Calculated properties

| crystal | space group | case | theory | result |
|---|---|---|---|---|
| MgSnH3 | Cmcm | on the lattice of MgTiH3 | DFT (LDA) | density of states within about 0.2 eV of the Fermi energy 0.221 states/eV per atom |
| CuSeS | Pca2_1, orthorhombic | - | WC | density of states within about 0.4 eV of the Fermi energy 0.567 states/eV per atom |